First-principles data

formula  space group  system  functional  V_0 (LDA) [Å³ per atom]  LDA formation energy [eV per atom]
tetragonal Ag₃RhMg₄  P4/mmm  compare: elements  DFT (LDA)  16.17  -0.329